{"compound": "Rb2AgPu3O12", "space_group": "R-3m, no. 166", "method": "r2SCAN+U", "V/N [A^3/atom]": 17.3}
{"compound": "Y2TaPt9", "space_group": "P4/mmm, no. 123", "method": "r²SCAN", "V/N [A^3/atom]": 16.6}